We ran PBE on EuMn2Sb2 in P3m1, No. 156 (at 6 GPa) and found that its ρ is 7.158 g cm⁻³, its average nearest-neighbor distance is 2.688 Å and its average of the 6 shortest interatomic distances from the Eu site is 3.117 Å.

We ran PBE on Ca3Ga2N4 in C2/c, No. 15 and found that its ρ is 4.151 g cm⁻³, its average nearest-neighbor distance is 2.134 Å, its unit cell dimension a is 10.70 Å, its cell parameter along the b axis is 8.403 Å, its unit-cell parameter c is 5.618 Å and its cell angle beta (conventional cell) is 91.16 degrees. In experiments on it, the density is 4.211 g/cm³ (α, monoclinic, X-ray density).

When Cd2SiO4 in I-42d is calculated with PBE, the ρ is 5.233 g cm⁻³, the average nearest-neighbor distance is 1.821 Å, the unit cell dimension a is 7.662 Å, the unit-cell parameter c is 6.853 Å and the average of the 4 shortest interatomic distances from the Cd site is 2.231 Å.

When Ga3AlN4 in Cm, No. 8 (Cm order with 42% unlike pairs) is calculated with PBE, the ρ is 5.284 g cm⁻³, the average nearest-neighbor distance is 1.935 Å, the unit cell dimension a is 10.58 Å, the cell parameter along the b axis is 3.191 Å, the unit-cell parameter c is 11.05 Å and the cell angle beta (conventional cell) is 100.1 degrees.